Computed values

We ran PBEsol+U on Cs2InCrI3Cl3 (Fmm2) (remark: doubtful: it includes the strain energy of another functional's geometry) and found that its formation energy referenced to the Fm-3m phases of Cs2InCrCl6 and Cs2InCrI6 is 21.00 meV atom⁻¹.